## magnesium oxide (space group Fm-3m), boron-on-magnesium substitution next to a lithium-on-magnesium substitution, charge +1, spin 1/2, about Cs symmetry, nucleus: Li with 6 O at 1.99 to 2.26 Å and 1 B at 2.44 Å, part of the defect, 3.85 Å from the atom with the most spin
DD-PBE0 on HSE06 geometries results
remark: HSE06, which gave the structure, may spread the hole too far
a_iso(⁷Li): -0.10 MHz
⁷Li dipolar hyperfine coupling T (A∥ = a_iso + 2T): 0.48 MHz
⁷Li quadrupolar coupling constant CQ: -0.08 MHz
spin-up minus spin-down electron count in the atom's Voronoi cell: 0.000 electrons

## wurtzite gallium nitride, lithium-on-gallium substitution next to a beryllium interstitial defect, charge +1, spin 1/2, about Cs symmetry, nucleus: Li with 4 N at 1.91 to 1.98 Å, 1 Be at 1.93 Å and 3 Ga at 2.28 to 2.40 Å, part of the defect, 1.93 Å from the atom with the most spin
PBEsol on HSE06 geometries results
a_iso(⁷Li): 6.82 MHz
⁷Li dipolar hyperfine coupling T (A∥ = a_iso + 2T): 2.57 MHz
⁷Li quadrupolar coupling constant CQ: -0.14 MHz
spin-up minus spin-down electron count in the atom's Voronoi cell: 0.020 electrons

## w-aluminum nitride, lithium-on-aluminum substitution next to a missing nitrogen atom, charge 0, spin 1/2, about Cs symmetry, nucleus: Li with 3 N at 1.94 to 1.96 Å, part of the defect, 3.42 Å from the atom with the most spin
r2SCAN on HSE06 geometries results
a_iso(⁷Li): -2.75 MHz
⁷Li dipolar hyperfine coupling T (A∥ = a_iso + 2T): 1.46 MHz
⁷Li quadrupolar coupling constant CQ: -0.43 MHz
spin-up minus spin-down electron count in the atom's Voronoi cell: 0.069 electrons

## zincite (zinc oxide), silver-on-zinc substitution next to a lithium interstitial defect, charge +1, spin 1/2, about Cs symmetry, nucleus: Li with 3 O at 1.83 to 1.95 Å, 5 Zn at 2.42 to 2.59 Å and 1 Ag at 2.60 Å, part of the defect, 2.6 Å from the atom with the most spin
r2SCAN on HSE06 geometries results
a_iso(⁷Li): -1.81 MHz
⁷Li dipolar hyperfine coupling T (A∥ = a_iso + 2T): -0.61 MHz
⁷Li quadrupolar coupling constant CQ: -0.31 MHz
spin-up minus spin-down electron count in the atom's Voronoi cell: -0.003 electrons